Calculated properties

ωB97X-D3(BJ) predicts that gaseous Ti(C5Me5)(OMe)3⁻ (doublet, anion of: trimethoxo(pentamethylcyclopentadienyl)titanium) has a min ∠O-Ti-O of 98 ° and a largest O–Ti–O bond angle of 102 °.